According to r2SCAN, a neutral Tl-on-Pt antisite (11-fold site) in Pt5TlP (P4/mmm) (28-atom cell, from the pure elements) has an energy of formation of 2.50 eV.
According to r2SCAN, orthorhombic CaCuMg3Se5 (Imm2) has a crystal density of 4.531 g/cc, an avg. NN distance r_NN of 2.687 Å, a unit-cell parameter a of 3.873 Å, a unit-cell parameter b of 5.535 Å, a unit-cell parameter c of 19.54 Å and an average bond length from Mg to its 6 closest atoms of 2.752 Å.
At the PBEsol level, monoclinic Co3FeNi3Pt (P2/m) shows a density of states N(E) averaged over approximately E_F ± 0.4 eV of 1.111 states/eV per atom, a spin polarization P close to the Fermi level of -54.20 % and a maximum local spin moment of 2.720 μ_B.
At the r²SCAN+D3(BJ)-ATM level, Mg3MoO6 (R3) shows a theoretical largest gap near E_F of 2.824 eV and a theoretical electronic gap between occupied and empty levels of 2.824 eV.